DFT results

- Li<sub>2</sub>Dy<sub>3</sub>Ga<sub>9</sub> (space group Immm): DFT-r2SCAN ΔH<sub>f</sub> -0.58 eV per atom
- CrB-type YSi (space group Cmcm): r²SCAN+rVV10 plasma frequency along the a axis 2.10 eV, ω<sub>p</sub>,b 2.85 eV, c-axis plasma frequency 5.66 eV, largest plasma energy ħω_p along any direction 5.66 eV
- RbCdScTe3 (space group Cmcm): DFT-HSE06 (remark: with a line 73% as strong at 75 cm⁻¹) HSE06 Raman shift of the most intense line 133 cm⁻¹
- CaSnO<sub>3</sub> (calcium stannate) (space group Pnma): Boltzmann equation in the hybrid HSE06 relative coherence contribution to the lattice thermal conductivity at 300 K (BTE, HSE06) 8.13 %, ratio of the largest to the smallest principal lattice thermal conductivity at 300 K calculated with the HSE06 hybrid functional 1.1, smallest eigenvalue of the HSE06 κ<sub>l</sub> tensor at 300 K 6.33 W m-1 K-1, average frequency-normalised phonon broadening at 300 K at the HSE06 level 2.1 %, average lattice thermal conductivity at 300 K from the Boltzmann transport equation (HSE06) 6.70 W m-1 K-1 [observed: thermal conductivity 0.0302 W/(cm K) (ceramic, 317.9 K, sample density 5.08 g/cm3, water absorption 0.57%, longitudinal heat flow)]
- CdAlAsS (space group R3m): DFT-HSE06 ΔH<sub>f</sub> -0.73 eV per atom
- Sr<sub>2</sub>Co(SO<sub>3</sub>)<sub>3</sub> (space group P-1): r²SCAN+U calculated bandgap energy 3.27 eV
- Ti5Ga3B (space group P63/mcm), (10-10) surface: DFT-r2SCAN surface formation energy 1.98 J m-2
- Zr<sub>3</sub>Ru<sub>4</sub>In (space group R-3m): r²SCAN with the coupling to phonons γ (r2SCAN, with SOC correction if any) 11.36 mJ/(mol K²)
- MnCo<sub>5</sub>Ga<sub>2</sub> (space group I4/mmm): DFT-r2SCAN shear modulus of elasticity 97 GPa, Young modulus 248 GPa
- SiS (silicon monosulfide) (space group Cmc2<sub>1</sub>): strained cells' levels (r²SCAN, without spin-orbit coupling) hole deformation potential 1.9 eV
- Ca2CuSb2O8 (space group C2/m): r²SCAN+U r2SCAN+U BTE phonon MFP at 50% thermal conductivity accumulation at 300 K 41.4 nm, four-phonon contribution to the total scattering rate of heat-carrying phonons at 300 K (BTE, r2SCAN+U) 3.0 %
- defect chalcopyrite ZnGa2Te4 (space group I-4): r²SCAN+rVV10 (remark: without LO-TO splitting) highest Γ-point phonon frequency 217 cm⁻¹
- Ge4SiSe6 (space group Cc): AMSET (on r²SCAN's bands) μ<sub>n</sub> (photodiode) 9.4 cm² V⁻¹ s⁻¹, photodiode hole mobility μ<sub>h</sub> 9.9 cm² V⁻¹ s⁻¹
- BiIn<sub>2</sub>Te<sub>3</sub> (space group P-3m1): r²SCAN+rVV10 ΔH<sub>f</sub> -0.33 eV per atom
- Li<sub>6</sub>TlPb<sub>3</sub> (space group P2<sub>1</sub>/m): DFT-r2SCAN magnetic moment 0.00 μ_B/atom
- LaMg<sub>4</sub>Ni (space group P-62m): linear response in LDA highest Stoner factor 0.71